Computed values

Formula & Symmetry & System & Functional & Remark & Highest phonon wavenumber at q = 0 (without LO–TO splitting) [cm-1] \\
\hline
NiAs-type AlP & P63/mmc & -0.5% biaxial strain in the (0001) plane & DFT-LDA & without LO-TO splitting & 427 \\
Mg₂SnSiO₆ & R3 & - & rigid-ion Morse (force field) & without LO-TO splitting & 830 \\